Computed values

PET-OMat-S (machine-learned potential) run on Ag2NiCo2Rh (P1, no. 1) finished: bulk modulus = 140 GPa